Computed values

crystal  symmetry  case  theory  remark  result
a single Ta adatom on monolayer MoSe2  -  -  r²SCAN+rVV10  this method missed its lab check on metal adatoms; the adatom is metastable, as it's lower once it enters or rearranges the surface  adsorption energy relative to the free atom (negative = bound) -2.504 eV
gaseous CF2I  -  name: difluoroiodomethyl radical  binary-encounter-Bethe (BEB) theory on G0W0 levels//ωB97X-D3(BJ)  not checked against measurements  total ionization cross section at an incident electron energy of 10 eV 0.0336 Å²; total ionization cross section at an incident electron energy of 12 eV 0.512 Å²; total ionization cross section at an incident electron energy of 15 eV 1.57 Å²; total ionization cross section at an incident electron energy of 20 eV 3.27 Å²; total ionization cross section at an incident electron energy of 30 eV 5.92 Å²; total ionization cross section at an incident electron energy of 50 eV 8.15 Å²
α-Al2O3  R-3c  C on O's site next to interstitial H, net spin 1 μB at charge 0 and 0 μB at charge -1  DFT-r2SCAN  such barriers missed their lab check, and real ones can be far lower  E_b,n (classical, CC diagram, q = 0 before capture) 1.44 eV; Marcus barrier for electron capture in charge state 0 1.21 eV; height of the crossing point above the initial-state minimum in the configuration coordinate diagram, hole capture at q = -1 0.72 eV; Marcus hole-capture barrier, q = -1 0.34 eV
rutile TiO2  P42/mnm  Pt on Ti's site, net spin 2 μB at charge +2 and 1 μB at charge +1  DD-r²SCAN  the spin is unsure; depends on the cell's size; the host itself traps this carrier about as well  (1+/2+) thermodynamic transition level above the valence band edge 0.59 eV; (1+/2+) thermodynamic transition level below the conduction band edge 2.88 eV
protolysis reaction WBr5(g) + CH3CH(CH3)OH(g) → W(CH3CH(CH3)O)Br4(g) + HBr(g)  -  -  PBE0-D3(BJ)//ωB97X-D3(BJ)  the same calculation in ωB97M-V missed its lab check on transition metals' reaction enthalpies; strong spin-orbit coupling is left out  ΔH_r(T = 298 K) -48.5 kJ mol⁻¹
4H-SiC  P63mc  Cl on C's site next to vanadium (V, which isn't a vacancy) on Si's site, 4H polytype, charge -1, spin 3/2, on the hexagonal site of C and the hexagonal site of Si, about Cs symmetry, nucleus: C with 3 Si at 1.83 to 1.84 Å and 1 V at 1.99 Å, 1.99 Å from the atom with the most spin, mean of 3 alike  DD-PBE0 on HSE06 geometries  -  isotropic ¹³C hyperfine coupling constant -8.20 MHz; dipolar ¹³C hyperfine coupling constant T (A∥ = a_iso + 2T) -0.71 MHz; site spin magnetisation (Voronoi-cell integration) 0.003 electrons
monoclinic ZrO2  -  vanadium substituting for Zr, charge -2, spin 3/2, about C1 symmetry, nucleus: O with 3 Zr at 2.11 to 2.21 Å and 1 V at 2.21 Å, 2.21 Å from the atom with the most spin  r²SCAN on HSE06 geometries  in a test radical the isotropic part was over 25% off the all-electron value  isotropic ¹⁷O hyperfine constant A_iso 0.11 MHz; anisotropic part b of the ¹⁷O hyperfine interaction (A∥ = a_iso + 2b) 0.31 MHz
Si(111), with one OH on each top Si atom  -  ordered monolayer of the aminosilane C10H17NSi (O-H* + R-SiMe2(NMe2) → O-SiMe2R* + HNMe2, R = phenyl), coverage 2.23 molecules nm⁻², 2 per surface cell  r²SCAN+rVV10 on rev-vdW-DF2 geometries  this kind of calculation missed its lab check; such changes were mostly too negative  surface-dipole contribution to the work function change on coating (vacuum-level step, no band bending) -0.31 eV
dehydrated amorphous SiO2 surface exposing strained silicon atoms and bearing 1.4 free OH groups per square nanometer  -  Zr atom (bonded to 4 N, and to O of the surface) of intact adsorbed Zr(NMe2)4, coverage = 0.69/nm2  PBEsol ΔSCF on r²SCAN+rVV10 geometries  not checked against measurements; one small patch, and a learned potential made the glass; the surface is metastable, as it has a lower form; less sure for a transition metal in a compound  core-level Zr 3d5/2 binding-energy shift relative to Zr bonded to 4 N in gaseous Zr(NMe2)4 1.90 eV
gas-phase dissociative electron attachment e⁻ + Sc(NH2)(NEtMe)2 → Sc(NEtMe)2⁻ + NH2  -  -  r²SCAN-D4//ωB97X-D3(BJ)  not checked against measurements  thermodynamic energy threshold E_thr at 0 K 3.62 eV
IrSi  Pnma, orthorhombic  Na substituting for Si, Δμ_i ≤ 0 and vacancy E_f ≥ 0 as the only bounds on the rich limits, no limits from other compounds  PBEsol on r²SCAN geometries  not checked against measurements; may not be converged with the cell's size  solution energy of Na under Ir-rich conditions, relative to bulk Na 2.40 eV; solution energy of Na under Si-rich conditions, relative to bulk Na 3.85 eV
ordered Hf0.5Zr0.5O2  Pc, monoclinic  Cr substituting for Hf, polar orthorhombic phase, Hf and Zr in alternate (001) planes, charge +1, spin 1/2, about C1 symmetry, nucleus: Hf with 7 O at 2.09 to 2.26 Å, 3.55 Å from the atom with the most spin  DFT-HSE06  hardly checked against measurements for such a metal; may be spin-contaminated; the isotropic part lacks core polarization  ¹⁷⁷Hf isotropic hyperfine parameter a_iso 3.54 MHz; dipolar ¹⁷⁷Hf hyperfine coupling constant T (A∥ = a_iso + 2T) 0.49 MHz